Calculated properties

- perovskite BaZrO3 with 2 La for Ba and 1 Ba vacancy in 8 formula units, lowest arrangement found, stress-free, space group Pm, pseudocubic axes a ≤ b ≤ c: LDA (remark: the same calculation in r2SCAN+rVV10 missed its lab check; the cell is polar, so this may be a frozen ferroelectric's response) a-axis soft-mode frequency 50 1/cm, soft-mode wavenumber along b 125 1/cm, soft TO mode frequency for E ∥ c 240 1/cm, a-axis soft-mode contribution normalized to the a-axis ionic dielectric constant 0.31, ratio of the soft-mode dielectric strength to the ionic permittivity along b 0.10, fraction of the c-axis ionic permittivity due to the soft mode 0.19
- monoclinic HfO2 (P21/c), Sr on Hf's site next to interstitial Li, net spin 0 μB at charge +1 and 1 μB at charge 0: DD-r2SCAN (remark: one charge is never the lowest (negative U); one vibration describes it poorly; from an extrapolated curve; such values missed their lab check) Huang-Rhys parameter for charge state +1, from the relaxed geometry of charge state 0 43
- W-O bond breaking by HF2⁻(aq) in WO3 modeled as a WO2(OH)-OWO2OH cluster, 4 further explicit waters, etchant at 1 mol/L, a path on which the metal first binds the new group: PBE0-D3(BJ)/SMD//B3LYP-D4 (remark: this method missed its lab check; includes the metal's uptake of water; the metal may hold too few waters; forms with a further bridge, which can be much lower, were left out) Gibbs energy change ΔG for forming the prereaction complex from the separated reactants at 25 °C -46.3 kJ mol⁻¹, first transition-state free energy with respect to infinitely separated reactants (tungsten–fluorine bond formation and hydrogen transfer, 25 °C) -33.7 kJ mol⁻¹, Gibbs energy change at 25 °C from the separated reactants to the first intermediate (bond uncleaved, metal bearing a new group other than water) -67.2 kJ mol⁻¹, Gibbs energy at 25 °C of the second transition state, where the tungsten–fluorine bond forms, referenced to infinitely separated reactants -49.3 kJ mol⁻¹, relative Gibbs energy ΔG of INT2 (bond uncleaved, incoming non-water group bound to the metal, 25 °C, separated reactants as zero) -87.5 kJ mol⁻¹, ΔG(separated reactants → H-transfer TS3) at 25 °C -52.7 kJ mol⁻¹
- ligand redistribution MoCl4(g) + GeH4(g) → MoHCl3(g) + GeH3Cl(g): PW6B95-D3(BJ)//ωB97X-D3(BJ) (remark: not checked against measurements) ΔH_rxn at 298 K 43.3 kJ mol⁻¹
- cassiterite (stannic oxide), Cd at the Sn position, charge +1, spin 3/2, about C1 symmetry: r2SCAN on HSE06 geometries summed spin population Σρ(Cd) 0.18 electrons, summed spin population Σρ(O) 2.88 electrons, summed spin population Σρ(Sn) -0.06 electrons
- (110) surface of tungsten, initially bare, with 14.2 oxygen atoms added per square nanometer, recoil ejection of O from the surface, kick along the outward normal to the O atom, which has 3 O-W bonds to the surface and is outermost, 0.85 nm² cell at 0 K: r2SCAN molecular dynamics (remark: this method missed its lab check on differences between elements' cohesive energies) energy threshold for recoil-induced ejection (E_thr) 7.03 eV, threshold recoil energy normalized to the frozen-atom removal energy 1.04
- Cl-terminated Si(100)-(2×1) with 6.8 Cl per nm² replaced by F, one impact of a neutral 25 eV Ar atom, incident along the normal, on a line that passes 1.31 Å from Si 2.5 Å below the top and 0.63 Å from Si 3.8 Å below the top, slab at 0 K, depths below the host's highest atom, negative above it: r2SCAN molecular dynamics (remark: one trajectory, not a mean) change in potential energy ΔU at t = 1.2 fs -0.01 eV, change in potential energy ΔU at t = 7.1 fs 0.07 eV, change in potential energy ΔU at t = 13 fs 0.48 eV, change in potential energy ΔU at t = 19 fs 1.23 eV, change in potential energy ΔU at t = 25 fs 1.33 eV, change in potential energy ΔU at t = 31.2 fs 1.06 eV
- initially bare Au(100), after adsorbing 8.9 F per nm², removal of one surface atom as AuF2(g), 1.34 nm² cell: r2SCAN+rVV10 (remark: not checked against measurements; a rebuilt layer, which a real surface needn't reach; an upper bound) ΔE_removal at the most favorable site found, with any ligands drawn from the surface 2.94 eV
- the reaction CH3CCH* → CH3CC* + H* on Si/Ti-terminated Ti5Si3(0001): rev-vdW-DF2 (remark: the program warned about an electronic state) r(C···H) of the scissile bond in the transition structure 1.55 Å, modulus of the imaginary harmonic frequency of the transition structure on a rigid slab 861 1/cm, zero-point vibrational energy correction to the forward reaction barrier -0.16 eV
- Si-doped Σ13 (510)[001] symmetric tilt GB in fcc Al, 0.82 solute atoms per nm²: PBEsol (remark: the same calculation in r2SCAN missed its lab check) impurity segregation energy at its preferred segregation site, relative to its preferred site in bulk aluminum (negative if bound) -0.36 eV
- initially bare Ir(100), after adsorbing 3.4 O per nm², 1.18 nm² cell: RPBE//r2SCAN+rVV10 (remark: r2SCAN+rVV10 missed its lab check on level shifts) electron work function 5.67 eV, work-function difference, modified minus unmodified surface 0.27 eV
- quartz-type germania, Al_i migration, path: the lowest for long-range travel, charge +1: PBEsol (remark: not checked against measurements) lowest principal component of the activation elastic dipole tensor, transition state minus the orientation average of the ground state (positive if the crystal expands) -10.1 eV, middle eigenvalue of ΔP = P_saddle − ⟨P_ground state⟩, with ⟨ ⟩ the average over orientations (positive for lattice expansion) -6.9 eV, largest principal value of the saddle-point elastic dipole tensor relative to the orientationally averaged ground-state dipole tensor (positive for lattice expansion) -3.5 eV
- otherwise uncovered silicon (001) surface with 2×1 periodicity, reaction I* + H* → HI(g) (recombinative desorption) at facing atoms of two dimer rows (Si-I and Ge-H), 2.36 nm² cell: HSE06-D3(BJ)//r2SCAN+rVV10 (remark: r2SCAN+rVV10 missed its lab check on barriers; a state with two lone dangling bonds may have a lower, spin-polarized form; no saddle was found) activation energy 2.40 eV
- single S atom inserted into amorphous Ti35Al15N50, mean over cells: r2SCAN (remark: not checked against measurements; a site's energy may be too low, if the glass itself settled; a most stable site has a host atom moved to another place, and a lower one may have been missed; the glass itself settled at a site, which makes this unsure; a learned potential made the glass) zero-point correction to the solution energy at the most stable site (from triplet S2 gas) 0.03 eV
- dissociation of gaseous Cr(CO)5(PF3)⁻ into Cr(CO)5 and PF3⁻: ωB97M-V//ωB97X-D3(BJ) (remark: not checked against measurements) dissociation energy (T = 0 K) 2.49 eV
- Mo(N(CH3)2)4 adsorbed on Si-terminated tetragonal MoSi2(112) precovered with 19.4 Mo per nm², 1.65 nm² cell: rev-vdW-DF2 maximum C–H bond distance in the adsorbate 1.16 Å
- indium gallium oxide (amorphous, 3 In per 1 Ga), In atom (bonded to 5 O; 3.85 Å from the defect) at an O vacancy with one H 2.3 Å away (charge -1; as H on metal; the missing O was bonded to 4 In; the metals nearest to the vacant site are Ga at 1.6 Å, In at 2.2 Å, In at 2.3 Å, In at 2.6 Å and In at 3.7 Å): HSE06 on r2SCAN geometries (remark: such values missed their lab check, which had only other elements; a learned potential made the glass; it may ionize in a larger cell; metals trap two of the electrons, and in HSE06 such forms are almost never as stable as charge +1; the sign means little, as η is near 1) C_Q (e²qQ/h) of ¹¹⁵In -245 MHz
- gaseous P(CF3)3, name: tris(trifluoromethyl)phosphine: G0W0@ωB97X-D3(BJ)//ωB97X-D3(BJ) (remark: not checked against measurements) IE of occupied level 14, numbered from the top with degenerate levels merged 38.9 eV
- polar orthorhombic (Pca21) ZrO2 with La on 6.25% of the cation sites and Ta on 6.25% of the cation sites, (001) film at 0% biaxial strain, one quasi-random Zr28La2Ta2O64 cell, uniform polarization reversal with oxygen crossing the cation planes, through Pbcm: PBEsol (remark: the same calculation in r2SCAN+rVV10 missed its lab check; real films switch at far lower fields) intrinsic switching field from the maximum slope of the energy path, forward 14.4 MV/cm, theoretical intrinsic coercivity from the steepest slope of the polarization-reversal path, backward 14.3 MV/cm
- an extra Ta atom in amorphous Ru46W28N26, relaxed from the largest voids, mean over sites: RPBE on r2SCAN geometries (remark: the same calculation in r2SCAN missed its lab check; a learned potential made the glass; some hops end in hardly any well; the glass settled further at some sites; single hops understate the barrier to diffusion) smallest single-jump activation barrier 1.26 eV, E_sol(TS) of the lowest-barrier hop, ref. bulk Ta 0.60 eV
- bare molybdenum (110) substrate, band of the Si-C stretch of CH3 bonded to Si (one mode per cell) at the reacting site before the step Cl* + SiMe3* → SiMe3Cl (earlier: SiMe3Cl dissociates at its bond to Cl), 1.1 nm² cell: r2SCAN+rVV10 (remark: not checked against measurements) absolute IR intensity A per cell (E-field perpendicular to the surface) 2.1 km/mol
- Au_1 on clean NiAl(110): rev-vdW-DF2 (remark: the same calculation in r2SCAN+rVV10 missed its lab check on metal adatoms) energy change on adsorbing an isolated atom on the surface (negative if bound) -3.311 eV
- gamma-InSe (R3m), Bi on Se's site, on the 3a site with 3 In neighbours at a mean 2.65 Å: r2SCAN+rVV10 number of unpaired spins in charge state 0 1, number of unpaired spins in charge state -1 0.0, local magnetic moment on the Bi atom in charge state 0, within its PAW sphere 0.12 μ_B
- bare (111) slab of bixbyite-phase In2O3, F atom (in F3Si; bonded to Si; one of 3 alike) of reacted SiF4 (split into F3Si (on O) and F (on In)), coverage 0.56 per nm²: r2SCAN+rVV10 (remark: other products may be lower) length of the F–Si bond 1.57 Å, height h above the top non-H atom of the adsorbate-free slab 2.2 Å
- TiSi2 (titanium disilicide) (Fddd, No. 70), randomly distributed substitutional Nb on Ti sites, 11.9 per 100 lattice sites, or 36% of the Ti sites, atoms at rest, averaged over directions: LDA + Kubo-Greenwood on PBEsol geometries (remark: the extrapolation to zero broadening is over 20% unsure) ρ_res 20.4 μΩ cm, ρ_res/c (c = defect concentration) 1.7 μΩ cm per % of sites
- bare Ge(100), with buckled dimers (p(2×2)), etch step COF2(g) → COF (on 1 Ge) + F (on 1 Ge) (COF2 breaking its C-F bond), 1.28 nm² cell: r2SCAN+rVV10 (remark: the adsorbed state is a chemically bound adduct; the path starts from an adduct) vibrational zero-point correction to ΔE_ads of the unreacted molecule 0 eV
- perovskite CaTiO3 with 2 K for Ca and 1 O vacancy per 8 formula units, lowest arrangement found, stress-free, space group Pm, pseudocubic axes a ≤ b ≤ c: PBEsol (remark: the same calculation in r2SCAN+rVV10 missed its lab check; the perovskite cell's tilts and polarity may come from its cation order; the cell is polar, so this may be a frozen ferroelectric's response) a-axis soft-mode frequency 44 1/cm, soft-mode wavenumber along b 99 1/cm, soft TO mode frequency for E ∥ c 73 1/cm, a-axis soft-mode contribution normalized to the a-axis ionic dielectric constant 0.89, ratio of the soft-mode dielectric strength to the ionic permittivity along b 0.40, fraction of the c-axis ionic permittivity due to the soft mode 0.22
- 4H-silicon carbide, pair made of Cl at the C position and vanadium at the Si position, 4H polytype, charge +2, spin 1, on the quasi-cubic site of C and the quasi-cubic site of Si, about C3v symmetry, nucleus: V with 4 C at 1.98 to 2.41 Å and 1 Cl at 2.35 Å, part of the defect and with the most spin: DD-PBE0 on HSE06 geometries (remark: not checked against measurements) quadrupole coupling constant e²qQ/h for ⁵¹V -4.68 MHz
- bare ruthenium (0001) substrate, band of the symmetric Ru-C stretch of CH3 bonded to three Ru (one mode per cell) at the reacting site after the step NMe2* → NMe* + CH3* (earlier: NMe2 is adsorbed alone), 1.0 nm² cell: rev-vdW-DF2 (remark: not checked against measurements; the product may have lower forms) absolute IR intensity A per cell (E-field perpendicular to the surface) 0.3 km/mol
- the aqueous cleavage of the Y-O bond of Y(OH)2(H2O)-OY(OH)2(H2O) (a cluster model of Y2O3) by HF2⁻, 3 further explicit waters, etchant at 1 mol/L, a path on which the metal first binds the new group: ωB97M-V/C-PCM//B3LYP-D4 (remark: this method missed its lab check; the change with temperature is unreliable; the metal has fewer neighbors than in many solids, so may react far more easily than its film; the metal may hold too few waters; ωB97M-V's barriers on metals are below measured ones; forms with a further bridge, which can be much lower, were left out) log10 k (Eyring, per bond, k in s⁻¹, 80 °C, 1 M etchant) 4.0
- Ga on As's site near the interface of HfO2 on GaAs(110), 3.1 Å into the GaAs from interface 1, the upper (110) face of GaAs against HfO2, at a site bonded to 4 Ga: HSE06 (remark: one site in one model; a metastable level; includes a wider rearrangement of the stack; not converged with the cell's size; this method missed its lab check; includes rebonding) vertical charge transition level above the GaAs VBM (charge +2 → +1) 1.13 eV, reorganisation energy released in charge state +1 after vertical charge transition from +2 0.90 eV, configuration coordinate displacement ΔQ for the +2/+1 transition 19.8 amu^½ Å
- SiH2Cl2 adsorbed on Si-terminated Mo3Si(110) precovered with 8.9 Cl per nm², 1.35 nm² cell: optB88-vdW//rev-vdW-DF2 (remark: a rough estimate, and no saddle; the path's top lies elsewhere) barrier to passage of the molecule through the surface layer, measured from the gas phase 1.87 eV